With r2SCAN, we obtain for 2H-AlP a density of 2.34 g/cm³, an energy above competing phases of 5 meV/atom and a cohesive energy of 4.23 eV/atom. In experiments on AlP (sphalerite, F-43m), the cohesive energy is 186.85 kcal/mol (heat of atomization from formation and evaporation heats). In experiments on AlP (zincblende, F-43m), the density is 2.424 g/cm³ (calculated from unit cell).

Calculations on Be1 Pt6 Rh1 Si1 Ti1 (Cmmm) with r2SCAN yield a density of 15.76 g/cm³, an energy above competing phases of 49 meV/atom, a cohesive energy of 6.01 eV/atom and a states at Fermi level of 0.49 per eV per atom.

Calculations on MgTi2N3 (P-3m1) with r2SCAN yield a density of 4.65 g/cm³, an energy above competing phases of 1 meV/atom, a cohesive energy of 5.94 eV/atom and a states at Fermi level of 0.24 per eV per atom.

Calculations on Sc3ReC4 (Immm) with r2SCAN yield a density of 6.59 g/cm³, an energy above competing phases of 82 meV/atom, a cohesive energy of 6.79 eV/atom and a states at Fermi level of 0.16 per eV per atom.

With r2SCAN, we obtain for Ba3 O9 Y4 (R$\bar{3}$c) a density of 5.56 g/cm³, an energy above competing phases of -3 meV/atom and a cohesive energy of 6.49 eV/atom.

With r2SCAN, we obtain for ordered Na$_{2.75}$Li$_{0.25}$AlF$_6$ (R$\bar{3}$) a density of 3.00 g/cm³, an energy above competing phases of 14 meV/atom and a cohesive energy of 4.62 eV/atom.

With r2SCAN, we obtain for Co4 Cu1 Ge4 Nb3 Si1 Ti2 (I$\bar{4}$m2) a density of 7.31 g/cm³, an energy above competing phases of 20 meV/atom and a cohesive energy of 5.31 eV/atom.

With r²SCAN+D4, we obtain for tetragonal scheelite BiVO$_4$ a density of 7.12 g/cm³ and an energy above competing phases of -68 meV/atom. In the lab, BiVO4 (pucherite, Pbcn) shows a density of 6.57 g/cm³ (calculated from X-ray cell).